Computed values

Compound & System & Theory & Remark & Result \\
\hline
the reaction Co(tmeda)* → Co(CH3N(CH3)CH2CHN(CH3)CH3)* + H* on Co(0001) & tmeda: tetramethylethylenediamine & optB88-vdW//rev-vdW-DF2 & this method puts whole depositions too far uphill & surface reaction energy ΔE, each adsorbate in its own cell 0.50 eV \\
gaseous SiF(NH3)⁺ & singlet, cation of: amminefluorosilicon & ωB97X-D3(BJ) & - & net atomic charge of silicon in the Hirshfeld scheme 0.66 e; net atomic charge of fluorine in the Hirshfeld scheme -0.14 e; Hirshfeld charge of the ammine ligand 0.49 e \\
amorphous ternary oxide containing indium and zinc in a mole ratio of 2 to 1 & In atom (bonded to 6 O; 3.42 Å from the defect) at an O vacancy holding one H (charge -1; as H on metal; the missing O was bonded to 3 In and 1 Zn; nearest metals In at 1.8 Å, In at 2.0 Å, Zn at 2.1 Å, In at 3.2 Å and In at 3.4 Å) & HSE06 on r²SCAN geometries & such values missed their lab check, which had only other elements; a learned potential made the glass; it may ionize in a larger cell; metals trap two of the electrons, and in HSE06 such forms are almost never as stable as charge +1; includes a lasting rearrangement of the glass & ¹¹⁵In C_Q 154 MHz \\
non-crystalline In–Ga–Zn oxide with [In]:[Ga]:[Zn] = 4:2:3 & O atom (bonded to 3 In and 1 Ga; to 3 In without the defect; 3.32 Å from the defect) at an O vacancy (charge +2; the missing O was bonded to 2 In, 1 Ga and 1 Zn; nearest metals Zn at 1.8 Å, Ga at 2.5 Å, In at 2.6 Å, In at 2.7 Å and Zn at 3.5 Å) & HSE06 on r²SCAN geometries & such values missed their lab check; a learned potential made the glass; the structure isn't a minimum in HSE06 & NQCC C_Q for ¹⁷O 1.46 MHz \\
α-N$_4$Si$_3$ & B interstitial & r²SCAN & - & shortest B–N bond length, q = +3 1.53 Å; shortest B–N bond length, q = +2 1.61 Å; shortest B–N bond length, q = -1 1.48 Å; shortest B–N bond length, q = -2 1.46 Å; shortest B–N bond length, q = -3 1.55 Å \\
amorphous InGaZnO4 of low density (5.24 g/cm³) & O atom (bonded to 2 In and 1 Ga; 2.53 Å from the defect) at interstitial H (charge -1; as a hydroxyl; nearest metals Ga at 2.4 Å, Zn at 2.5 Å, Ga at 3.1 Å, Ga at 3.6 Å and Zn at 3.6 Å) & r²SCAN & not checked against measurements; a learned potential made the glass; it may ionize in a larger cell; metals trap two of the electrons, and in HSE06 such forms are almost never as stable as charge +1; includes a lasting rearrangement of the glass; without the cell's charged background, about 0.2 eV higher per unit of positive charge; with the core hole its sign may differ & O 1s XPS binding energy shift (initial-state approximation) referenced to the mean of all O sites in the defect-free film -0.17 eV; initial-state ΔBE(O 1s) vs. the same atom without the defect -0.53 eV \\
Σ25 (710)[001] symmetric tilt grain boundary in bcc Mo & - & r²SCAN + Landauer transport & this method missed its lab check & resistance–area product (RA) 0.460 fΩ m²; mean electron reflectivity 36.2 %; conductance per area from the Landauer formula 0.7871 ×10¹⁵ S/m² \\
non-crystalline In–Ga–Zn oxide with [In]:[Ga]:[Zn] = 2:3:1 & O atom (bonded to 2 In, 1 Ga and 1 Zn; 3.69 Å from the defect) at an O vacancy holding one H (charge +1; as H on metal; the missing O was bonded to 2 In and 1 Ga; nearest metals Ga at 1.7 Å, In at 2.1 Å, In at 3.3 Å, In at 3.5 Å and Ga at 3.6 Å) & HSE06 on r²SCAN geometries & such values missed their lab check; a learned potential made the glass & NQCC C_Q for ¹⁷O -2.82 MHz \\
near-interface oxygen vacancy in a-Al$_2$O$_3$/a-In$_3$GaZn$_2$O$_8$ & 2.2 Å into the amorphous Al2O3 from interface 1, total charge 0, reaction: the O vacancy + H2 → 2 H on its cations & RPBE & one path at one site in one model; may include a change elsewhere in the stack; not checked against measurements & reverse reaction barrier 0.29 eV \\
OH/H-terminated Si(100)-(2×1) (one of each per dimer, all OH on the same side of the dimer row) & band of the rock of CH3 bonded to Si (mixed with the antisymmetric Si-C stretch of CH3 bonded to Si; the 2nd highest in wavenumber of 3 such; 2 modes per cell) at the reacting site after the step O-H* + SiMe3(NMe2) → O-SiMe3* + HNMe2, lateral cell size 1.2 nm² & r²SCAN+rVV10 & the product may have lower forms & intensity-weighted mean harmonic frequency 755 cm⁻¹; harmonic freq. (deuterated, H → D) 621 cm⁻¹ \\
dissociation of adsorbed Al(CH$_3$)$_3$F into adsorbed Al(CH$_3$)$_3$ and an adsorbed F atom on Al-terminated γ-TiAl(110) & - & harmonic transition-state theory on RPBE//rev-vdW-DF2 & the surface itself rearranges; DFT didn't follow the whole path; further bonds break past the saddle & log₁₀ of the forward rate constant k$_f$ (s⁻¹) at 200 °C -1.0; log₁₀ of the forward rate constant k$_f$ (s⁻¹) at 300 °C 1.2; log₁₀ of the forward rate constant k$_f$ (s⁻¹) at 400 °C 2.7; lg(k$_{rev}$/s⁻¹) at 300 °C, site-normalised, unit coverages 5.6 \\
amorphous Al$_2$O$_3$ film surface with an areal OH density of 7.2/nm² & benzaldehyde adsorbed, lateral cell area: 1.11 nm² & r²SCAN+rVV10 & one patch of a glass that a learned potential made; the slab has a lower form & minimum interatomic distance between O of the adsorbed molecule and Al of the substrate surface 2.00 Å; net molecular charge in the adsorbed state (Bader partitioning) 0.00 e \\
clean (110)-oriented RuAl surface & N atom (bonded to 2 C and Hf, and to Ru of the surface; one of 2 alike) of intact adsorbed HfCp(NMe2)3, coverage 1.00 × 10¹⁴ cm⁻² & r²SCAN ΔSCF on r²SCAN+rVV10 geometries & not checked against measurements; partly dissociated, with a bond stretched by over 18%; at best metastable, as a reacted form is lower & N 1s CLS (ref.: N bonded to 2 C and Hf in HfCp(NMe2)3 gas, WF of adsorbate-free surface added) 0.29 eV; initial-state part of the N 1s shift (relative to N bonded to 2 C and Hf in gaseous HfCp(NMe2)3, after adding the adsorbate-free surface's work function) 2.37 eV; final-state (screening) part of the N 1s shift (relative to N bonded to 2 C and Hf in gaseous HfCp(NMe2)3, after adding the adsorbate-free surface's work function) -2.08 eV \\
isolated slab with 16 metal-atom layers built from bulk P42/nmc ZrO$_2$ in the (112) orientation & clean slab, indexed to a 3.6 × 3.6 × 5.2 Å bulk cell & r²SCAN+rVV10 & the same calculation in HSE06 missed its lab check; the k-mesh can miss a band edge & ionisation energy I from bulk E$_v$ (mean of top and bottom faces) 7.05 eV \\
Ni/Si-terminated NiSi(111) with one Ni atom 0.5 Å below the surface replaced by N & cell edges b₀ < a₀ < c₀, N sits off the site in the optimized structure & RPBE on rescaled rev-vdW-DF2 geometries & the same calculation in rev-vdW-DF2 missed its lab check on pure metals & E$_{sub}$ (N from NH$_3$(g) − 3/2 H$_2$(g), Ni to FM bulk Ni) 1.10 eV; segregation energy ΔE$_{seg}$ referenced to a like site 4.0 Å beneath the surface (negative values favour this site) -1.75 eV \\
zinc-blende GaP & Au replacing Ga, total spin moment of 1 μB in the -1 charge state and 0 μB in the -2 charge state & HSE06 & - & double acceptor level (-1/-2) above E$_v$ 1.02 eV; double acceptor level (-1/-2) below E$_c$ 1.24 eV \\